DFT results

crystal  symmetry  system  method  remark  result
O vacancy in the vicinity of the a-InGaZnO4/a-HfO2 interface  -  6.5 Å from interface 2 in a-InGaZnO4, coordinated by 1 Ga, 1 In and 1 Zn  hybrid DFT (HSE06)  one site in one model; this method missed its lab check  isotropic 69Ga hyperfine parameter at the most spin-polarized atom in charge state +1 2603.9 MHz
C dangling bond (backed by three Si, a C adatom over a second-layer C) with added H near the interface of SiO2 on the polar faces of 4H-SiC  -  0.4 Å into a-SiO2 from interface 1 (a-SiO2 on Si-face (0001) 4H-SiC)  DFT (r2SCAN)  one site in one model; shallow levels aren't counted; a lower structure may be missing  energetically favoured defect charge q throughout the energy gap of 4H-SiC 0.00 e
the gas-phase dissociation SeH(NMe2) → SeH + NMe2  -  -  ωB97M-V//ωB97X-D3(BJ)  not checked against measurements  bond dissociation energy (BDE) at 0 K 1.97 eV
N on O's site in amorphous In-Ga oxide (In:Ga = 3:1)  -  charge -1, as a nitride ion, with N bonded to Ga at 1.94 Å, In at 2.09 Å, In at 2.14 Å, In at 2.23 Å  DFT (r2SCAN)  a learned potential made the glass  maximum harmonic wavenumber ν̃_max of the defect atoms, host held fixed 663 cm⁻¹; net Bader charge of that nitrogen atom -1.55 e
a-Ta2O5 (4.7 OH/nm²)  -  MoO2Cl2 adsorbed on a full inhibitor layer of bis(dimethylamino)dimethylsilane (bound by SiMe2(NMe2)2 + H* → SiC4H12N* + C2H7N; 3.1 per nm²), 1.27 nm² of surface per supercell  transition-state theory on rev-vdW-DF2//r2SCAN+rVV10  not checked against measurements; one patch of a glass that a learned potential made; the slab has a lower form; with estimated vibrations  Arrhenius E_des for intact molecular desorption at 400 °C 0.70 eV; log10 of the rate constant for non-dissociative desorption in s⁻¹ at 250 °C 11.3; log10 of the rate constant for non-dissociative desorption in s⁻¹ at 400 °C 12.9
H3PO4-induced splitting of the Si–N bond in a water-solvated silicon nitride cluster (SiF3-NH2)  -  3 extra explicit H2O, [etchant] = 1 M, associative pathway  ωB97M-V/SMD//B3LYP-D4  this method missed its lab check  electronic energy of the pre-reaction complex with respect to the separated reactants -28.8 kJ/mol; relative electronic energy of the first intermediate (adduct, separated reactants = 0) -55.3 kJ/mol; electronic energy of TS2 (H transfer) relative to the separated reactants -49.7 kJ/mol; electronic energy ΔE of intermediate 2 (adduct) referenced to the free reactants -111.4 kJ/mol; electronic energy change from the separated reactants to the third transition state, in which a new Si–O bond is formed -89.1 kJ/mol; ΔE(IM3, adduct) relative to separated reactants -140.6 kJ/mol
Ti lattice-matched in-plane to an Nb(100) substrate  -  -  rev-vdW-DF2  the same calculation in r2SCAN+rVV10 missed its lab check on wetting  ΔE per atom for adding monolayer 1 from unstrained bulk metal (< 0 for wetting) -0.50 eV; layer 2 addition energy per atom, relative to the equilibrium bulk metal 0.18 eV; layer 3 addition energy per atom, relative to the equilibrium bulk metal 0.08 eV; change in surface free energy from the first ML at 0 K, with the metal chemical potential set to the bulk metal -0.74 J/m^2; E_b(1 ML) = (E_slab + N E_atom − E_ML/slab)/N 5.88 eV; first-monolayer subsurface energy relative to the surface overlayer, per atom (negative if burial is favoured) 0.58 eV
AlN  P63mc, hexagonal  ordered alloy with Ga substituting for 1 of 8 Al atoms, WZ structure, P3m1 Al7GaN8 cell, charge state q = 0, (10-10)[-12-10] shear loading, other σ_ij = 0  DFT-PBEsol  not checked against measurements; earlier instabilities weren't tested  ideal shear strength (first maximum of the true stress) 17.3 GPa; shear strain (engineering) at peak stress 22.5 %; change in ideal shear strength relative to the pure host 2.8 %
gaseous CFBrI2  -  name: bromofluorodiiodomethane  ωB97M-V without VV10//ωB97X-D3(BJ)  -  dipole moment 0.79 D
Hf0.5Zr0.5O2 (Pca2₁)  -  (001) film with ε_xx = ε_yy = -2% in the film plane, one Hf16Zr16O64 SQS supercell, homogeneous reversal via space group Pbcm, O atoms traversing the cation planes  DFT (LDA)  not checked against measurements  spontaneous polarisation along c, taken as half the switched charge 66.3 μC/cm2
HI/hydroxylated anatase TiO2(001), terminal OH density 4.7 nm⁻²  -  adsorbed as the whole molecule, 0.78 per square nanometre  rev-vdW-DF2//r2SCAN+rVV10  not checked against measurements; the real surface's reconstruction is left out; at best metastable, as a reacted form is lower in r2SCAN+rVV10  adsorption energy, negative when adsorption is favourable -0.34 eV
PhEt adsorbed on Mo(321)  -  PhEt: ethylbenzene  rev-vdW-DF2  this method missed its lab check on binding energies  ΔG of adsorption at 200 °C and a pressure of 10 Pa, harmonic adsorbate model -1.30 eV; ΔG of adsorption at 300 °C and a pressure of 10 Pa, harmonic adsorbate model -1.01 eV; ΔG of adsorption at 400 °C and a pressure of 10 Pa, harmonic adsorbate model -0.72 eV
gas-phase abstraction Ru(PhEt)(chd) + OH → Ru(cyclo[C(CH2CH2)CHCHCHCHCH])(chd) + H2O  -  PhEt: ethylbenzene, chd: 1,3-cyclohexadiene  PW6B95-D3(BJ)//ωB97X-D3(BJ)  the same calculation in ωB97M-V missed its lab check on transition metals' reaction enthalpies  Δ_rH(298 K) -67.8 kJ/mol
CNH2* dissociation into NH2* and C* on the Al/Ir-terminated IrAl(110) surface  -  -  harmonic transition-state theory on RPBE//rev-vdW-DF2  the surface itself rearranges  log₁₀ of the forward rate constant k_f (s⁻¹) at 200 °C -4.4; log₁₀ of the forward rate constant k_f (s⁻¹) at 300 °C -1.3; log₁₀ of the forward rate constant k_f (s⁻¹) at 400 °C 0.8; log10 of the backward rate constant in site⁻¹ s⁻¹ at 300 °C and unit coverages 10.4
a free-standing (101) film of 8 cation layers cut from polar orthorhombic (Pca21) ZrO2  -  polar axis c, with 2 H2O taken up on each face and 1 × (H⁺ taken off on the positive face and H⁺ added on the negative face) per 37 Å² cell  r2SCAN+rVV10  not checked against measurements  cation Bader charge averaged over cation layer 7 (layer 1 at the positive polar face) 2.69 e; cation Bader charge averaged over cation layer 8 (layer 1 at the positive polar face) 2.67 e
bare Cu(111)  -  band of the antisymmetric C-H stretch of CH2 bonded to C and S (mixed with the antisymmetric C-H stretch of CH3 bonded to C; one mode per cell) at the reacting site after the step EtSH → SEt* + H* (EtSH dissociates at a bond to H), 0.9 nm² cell  rev-vdW-DF2  such values missed their lab check in r2SCAN+rVV10; the product may have lower forms  harm. freq. 2991 cm⁻¹